Simulation summary

| Crystal | Symmetry | System | Functional | Remark | Result |
|---|---|---|---|---|---|
| gaseous GaMe2(OPh)⁺ | - | doublet, cation of: dimethyl(phenoxo)gallium | ωB97X-D3(BJ) | - | ZPVE 4.547 eV |
| CoSi(100) surface reaction SiCl2N(C(CH3)(NCH(CH3)2))(CH(CH3)2) → SiClN(C(CH3)(NCH(CH3)2))(CH(CH3)2) + Cl (Co/Si termination, all species adsorbed) | - | - | optB88-vdW//rev-vdW-DF2 | not checked against measurements | ΔE of reaction with adsorbates at infinite separation 0.26 eV |
| organosilicate glass (SiCOH) with 25% of the bridging O atoms replaced by CH2 (Si32C16O48H32 supercell) | - | one Xe atom, transition-state geometry, one cell's bottleneck, ring composition 8 Si, 1 C, 7 O, center 1.81 Å from the nearest unperturbed host atom, shortest guest–host distance 2.71 Å (Xe–H) | r2SCAN+rVV10 | the glass is a bond-switching model | atoms-in-molecules (AIM) charge on xenon 0.05 e; maximum atomic displacement of the glass 1.48 Å; distortion energy of the glass matrix 0.89 eV |
| Mg-doped wurtzite BeO with Mg on 4.17% of cation sites | - | relaxed lattice parameters and positions (zero stress), one Be46Mg2O48 SQS, no configurational averaging | r2SCAN+rVV10 | - | mass density 3.043 g cm⁻³; effective frequency of polar phonons polarized perpendicular to c 713 cm^-1; effective polar phonon frequency for E ∥ c 672 cm^-1 |
| W | Im-3m | F trapped at a vacancy, F coordination: 5 W, incl. E_f(vacancy), F source: HF, H2 released | r²SCAN | not checked against measurements | energy of solution ΔE_sol (ZPE not included) 5.05 eV; E_sol (with ZPE) 4.98 eV |
| the gas-phase dissociation BHEt⁺ → BEt⁺ (rearranged) + H | - | - | ωB97M-V//ωB97X-D3(BJ) | not checked against measurements | ΔE of dissociation at 0 K 4.90 eV |
| C_N at the 180° (10-10) domain wall in wurtzite AlN | - | zigzag IDB*, defect charge -1 e, 1 defect/93 Å² of domain wall, wall constrained to stay flat while moving | HSE06 on r2SCAN+rVV10 geometries | not checked against measurements; uncorrected for its images' field, which can attract the wall | easier-direction activation barrier for a domain-wall step across the defect 2.887 eV; harder-direction activation barrier for a domain-wall step across the defect 2.988 eV; E_a for domain-wall motion past the defect (overall, easy direction) 3.131 eV; highest overall energy barrier for domain-wall motion past the defect in the harder direction 3.152 eV |
| Al3Y | P63/mmc | 0.2 at.% excess Y | r2SCAN + transition-state theory with r2SCAN vibrations | this method missed its lab check on diffusion in compounds; a lower path may exist | activation energy for net-transport (non-tracer) diffusion of Y along the c axis at 300 °C 1.49 eV; lg D of Y parallel to c at 100 °C, mass-transport diffusivity rather than tracer diffusivity, D in cm² s⁻¹ -24.7; lg D of Y parallel to c at 300 °C, mass-transport diffusivity rather than tracer diffusivity, D in cm² s⁻¹ -17.6; lg D of Y parallel to c at 400 °C, mass-transport diffusivity rather than tracer diffusivity, D in cm² s⁻¹ -15.6; D_0 of Y for net transport (not tracer), ∥ c 3e-05 cm²/s; activation volume for net-transport (non-tracer) diffusion of Y along the c axis 0.31 atomic volumes |